When Ta7Cr6 (R-3m) is calculated with DFT (PBEsol), the heat of formation is -0.04 eV/atom.
We ran SevenNet-0 (machine-learned potential) on Pd4Se (P-421c) and found that its heat of formation is -0.15 eV/atom.
When intermetallic Sc2Cu11AuIn2 (I4/mmm, No. 139) is calculated with PET-OMat-S (machine-learned potential), the heat of formation is -0.09 eV/atom.
When zirconium tantalum carbide (Zr3TaC2) (C2/m, No. 12) is calculated with r2SCAN meta-GGA, the heat of formation is -0.71 eV/atom.